We ran DFT-r2SCAN on AsIn₄P₂Te (space group Cmmm, No. 65) and found that its volume is 23.5 Å³/atom.